MgHg2O3 (P1, No. 1) / r2SCAN+D3(BJ) (remark: doubtful: the cell and its end members may not have kept one structure) / enthalpy of mixing ΔH_mix from the P3221 end members HgO and MgO: 136.4 meV atom⁻¹